Calculated properties

tetragonal MnCu2TlS4 (I-42m, tetragonal); r²SCAN; states at Fermi level with spin-orbit coupling: 0.37 per eV per atom
tetragonal ordered SrMg0.5Zn1.5Sn2 (P-4m2, tetragonal); r²SCAN; states at Fermi level with spin-orbit coupling: 0.21 per eV per atom
tetragonal Cr2WV3 (P4/mmm, tetragonal); r²SCAN; states at Fermi level with spin-orbit coupling: 0.84 per eV per atom; cohesive energy with spin-orbit coupling: 4.73 eV/atom
monoclinic SnPtBa (C2/m, monoclinic); r²SCAN; states at Fermi level with spin-orbit coupling: 0.43 per eV per atom
triclinic Sn2FeLa (P-1, triclinic); r²SCAN; states at Fermi level with spin-orbit coupling: 0.38 per eV per atom
orthorhombic AuSr2 (Pnnm, orthorhombic); r²SCAN; states at Fermi level with spin-orbit coupling: 0.57 per eV per atom
rhombohedral FeMnW (R-3m, rhombohedral); r²SCAN; states at Fermi level with spin-orbit coupling: 0.79 per eV per atom; cohesive energy with spin-orbit coupling: 5.00 eV/atom
orthorhombic ReY2B6 (Pbam, orthorhombic); r²SCAN; states at Fermi level with spin-orbit coupling: 0.18 per eV per atom
orthorhombic U2Pa2Se7 (Imm2, orthorhombic); r²SCAN; states at Fermi level with spin-orbit coupling: 0.30 per eV per atom
orthorhombic PtSi (Cmcm, orthorhombic); r²SCAN; states at Fermi level with spin-orbit coupling: 0.30 per eV per atom; cohesive energy with spin-orbit coupling: 5.49 eV/atom
tetragonal PtSc2Si2 (P4/mbm, tetragonal); r²SCAN; states at Fermi level with spin-orbit coupling: 0.37 per eV per atom; cohesive energy with spin-orbit coupling: 5.61 eV/atom
monoclinic UMnSe4 (P2/m, monoclinic); r²SCAN+rVV10; states at Fermi level with spin-orbit coupling: 0.30 per eV per atom
hexagonal SnCuSc (P6_3mc, hexagonal); r²SCAN; states at Fermi level with spin-orbit coupling: 0.15 per eV per atom
tetragonal Al4Au3CuLa2 (P-4m2, tetragonal); r²SCAN; states at Fermi level with spin-orbit coupling: 0.53 per eV per atom
monoclinic Au4Ca5 (P2_1/c, monoclinic); r²SCAN; states at Fermi level with spin-orbit coupling: 0.51 per eV per atom
rhombohedral Sn3Ga3In (R-3, rhombohedral); r²SCAN; states at Fermi level with spin-orbit coupling: 0.43 per eV per atom
orthorhombic In2Au2Mg5 (Cmce, orthorhombic); r²SCAN; states at Fermi level with spin-orbit coupling: 0.36 per eV per atom
monoclinic Sn3AgY3 (C2/m, monoclinic); r²SCAN; states at Fermi level with spin-orbit coupling: 0.49 per eV per atom
MgPdPt4Sb (P4/mmm); r²SCAN; states at Fermi level with spin-orbit coupling: 0.36 per eV per atom
orthorhombic Ta2ZrB4 (Immm, orthorhombic); r²SCAN; states at Fermi level with spin-orbit coupling: 0.13 per eV per atom; cohesive energy with spin-orbit coupling: 7.42 eV/atom
MgIn4Bi3 (P-1); r²SCAN+rVV10; states at Fermi level with spin-orbit coupling: 0.37 per eV per atom
tetragonal RhMn4Hf5 (P4/mmm, tetragonal); r²SCAN; states at Fermi level with spin-orbit coupling: 0.74 per eV per atom; cohesive energy with spin-orbit coupling: 5.06 eV/atom
Ca2BiF2 (I4/mmm); r²SCAN; states at Fermi level with spin-orbit coupling: 0.12 per eV per atom
rhombohedral Sn4CuPt2 (R-3m, rhombohedral); r²SCAN; states at Fermi level with spin-orbit coupling: 0.34 per eV per atom
orthorhombic Sn3AlBa (Cmcm, orthorhombic); r²SCAN; states at Fermi level with spin-orbit coupling: 0.35 per eV per atom
orthorhombic IrCo5Ti6 (Immm, orthorhombic); r²SCAN; states at Fermi level with spin-orbit coupling: 0.61 per eV per atom; cohesive energy with spin-orbit coupling: 5.31 eV/atom
Ca2Ir3InGa4 (P-4m2); r²SCAN; states at Fermi level with spin-orbit coupling: 0.41 per eV per atom
hexagonal SnNi6Co (P-6m2, hexagonal); r²SCAN; states at Fermi level with spin-orbit coupling: 1.07 per eV per atom
trigonal OsScCaO6 (P-31c, trigonal); r²SCAN; states at Fermi level with spin-orbit coupling: 0.33 per eV per atom; cohesive energy with spin-orbit coupling: 5.77 eV/atom
tetragonal Bi2Ba7SbO2 (I4/mmm, tetragonal); r²SCAN+rVV10; states at Fermi level with spin-orbit coupling: 0.38 per eV per atom
orthorhombic AuPdLa2 (Pmc2_1, orthorhombic); r²SCAN; states at Fermi level with spin-orbit coupling: 0.84 per eV per atom
AuZn (I41/amd); r²SCAN; states at Fermi level with spin-orbit coupling: 0.18 per eV per atom